First-principles data

When a surface O atom (bonded to 3 Hf; 3.9 Å below the adsorbate-free surface's top heavy atom) beside intact adsorbed NbCl5 on non-crystalline HfO$_{2}$ carrying 6.7 OH per nm² of surface (adsorbed at a surface density of 0.84 × 10¹⁴ per cm²) is calculated with HSE06 ΔSCF on r2SCAN+rVV10 geometries (remark: its lab check passed, but had no case like this; one small patch, and a learned potential made the glass; a bond of the surface opens), the O 1s BE (vs. E$_{vac}$ of the adsorbate-free surface, one-point calibration to experiment) is 534.19 eV and the O 1s core-level shift with respect to the substrate line is -0.16 eV. When a surface O atom (bonded to Si, and to O of the adsorbate; 2.2 Å below the adsorbate-free surface's top heavy atom) beside adsorbed atomic O on SiO$_{2}$(10$\bar{1}$0) (α-quartz) hydroxylated with 7.6 vicinal silanols per nm² (adsorbed at a surface density of 0.76 × 10¹⁴ per cm²) is calculated with PBEsol ΔSCF on r2SCAN+rVV10 geometries (remark: its lab check passed, but had no case like this; at best metastable, as a reacted form is lower; a bond of the surface opens; less sure, as electrons probably drifted into a level that the hole pulls down), the O 1s BE (vs. E$_{vac}$ of the adsorbate-free surface, one-point calibration to experiment) is 539.17 eV and the O 1s core-level shift with respect to the substrate line is 1.10 eV. When a surface O atom (bonded to H and Zr; 0.4 Å above the adsorbate-free surface's top heavy atom) beside intact adsorbed SiMe3(OMe) on hydroxylated m-ZrO$_{2}$($\bar{1}$11) slab with 4.5 bridge-bonded OH per nm² of surface (adsorbed at a surface density of 0.75 × 10¹⁴ per cm²) is calculated with PBEsol ΔSCF on r2SCAN+rVV10 geometries (remark: its lab check passed, but had no case like this; a bond of the surface opens), the O 1s BE (vs. E$_{vac}$ of the adsorbate-free surface, one-point calibration to experiment) is 535.39 eV and the O 1s core-level shift with respect to the substrate line is 0.56 eV. We ran HSE06 ΔSCF on r2SCAN+rVV10 geometries on an O atom (in HOZn; bonded to H and Zn, and to Ga of the surface; accepting an H bond from O) of the adsorbed product of the step O-ZnEt* + H2O → O-Zn(OH)* + C2H6 (earlier: ZnEt2 binds at O-H and loses Et as C2H6) on hydroxylated β-Ga2O3(010), with 5.8 terminal OH and 5.8 bridging OH per nm² (coverage 0.73 per nm²) (remark: its lab check passed, but had no case like this; the product may have lower forms) and found that its O 1s BE (vs. E$_{vac}$ of the adsorbate-free surface, one-point calibration to experiment) is 537.33 eV and its O 1s core-level shift with respect to the substrate line is 1.58 eV. We ran HSE06 ΔSCF on r2SCAN+rVV10 geometries on an O atom (bonded to H and P; donating an H bond to O) of intact adsorbed BuPO3H2 on non-crystalline Al$_{2}$O$_{3}$ carrying 7.2 OH per nm² of surface (adsorbed at a surface density of 0.45 × 10¹⁴ per cm²) (remark: its lab check passed, but had no case like this; one small patch, and a learned potential made the glass; the surface is metastable, as it has a lower form) and found that its O 1s BE (vs. E$_{vac}$ of the adsorbate-free surface, one-point calibration to experiment) is 537.99 eV and its O 1s core-level shift with respect to the substrate line is 2.00 eV.